DFT results

CaSO4 (space group F-43m), +1% uniaxial strain along [001], other dimensions held by DFT-PBE → E(ε) − E(0) 0.409 meV atom⁻¹, uniaxial stress (tension positive) 0.489 GPa
TiTaC2 (space group P4/mmm), in the unit cell of VTaC2 by MACE-MPA-0 (machine-learned potential) → lowest zone-center optical phonon frequency (negative if imaginary) 209.2 cm-1